Simulation summary

| Formula | System | Theory | Remark | Result |
|---|---|---|---|---|
| amorphous HfO$_2$/amorphous SiO$_2$ heterostructure | Hf atom (bonded to 5 O at 1.93 to 2.36 Å; 4.0 Å from the defect's centre; 0.7 Å into the amorphous HfO2 from the interface) at an O vacancy with added H (charge +3; 0.9 Å into the amorphous HfO2 from the interface) in a stack | PBEsol ΔSCF on HSE06 geometries | atoms' shifts narrowly missed their lab check; one small model of the interface; includes a wider rearrangement of the stack; atoms move off their sites; the passivant doesn't stay bonded at the defect; the frozen core made Hf's shifts 21% too large in test molecules | Hf 4f CLS vs. the same atom with the defect absent 0.95 eV; Hf 4f core-level shift in the initial-state approximation, with respect to the same atom in the absence of the defect 0.94 eV; final-state (screening) contribution to the Hf 4f binding energy shift relative to the same atom in the defect-free structure 0.01 eV |
| film of HfO$_2$ on SiO$_2$-covered Si(001) | Hf atom (bonded to 6 O at 1.98 to 2.44 Å; 2.5 Å from the defect's centre; 1.3 Å into the amorphous HfO2 from the SiO2/HfO2 interface nearest the channel's upper face) at an O vacancy (charge 0; 0.1 Å into the amorphous HfO2 from the SiO2/HfO2 interface nearest the channel's upper face) in a stack | PBEsol ΔSCF on HSE06 geometries | atoms' shifts narrowly missed their lab check; one small model of the interface; includes a wider rearrangement of the stack; atoms move off their sites; a final state kept from drawing electrons into an empty level; the frozen core made Hf's shifts 21% too large in test molecules | ΔBE(Hf 4f) vs. the interior mean of defect-free amorphous HfO$_2$ 0.24 eV; Hf 4f binding energy shift due to initial-state effects, relative to the line averaged over the interior of the amorphous HfO$_2$ before the defect is introduced 0.27 eV; final-state contribution to the Hf 4f core-level shift relative to the mean line inside defect-free amorphous HfO$_2$ -0.03 eV |
| amorphous HfO$_2$ on single-layer WS$_2$ | Hf atom (bonded to 6 O at 2.00 to 2.43 Å and 1 Cl at 2.44 Å; bonded to the added Cl; 2.6 Å into the amorphous HfO2 from the interface) at an O dangling bond (backed by two Hf) with Cl in place of the O (charge 0; 1.0 Å into the amorphous HfO2 from the interface) in a stack | r2SCAN ΔSCF on HSE06+D3(BJ) geometries | atoms' shifts narrowly missed their lab check; one small model of the interface; the frozen core made Hf's shifts 21% too large in test molecules | Hf 4f CLS vs. the same atom with the defect absent -0.11 eV |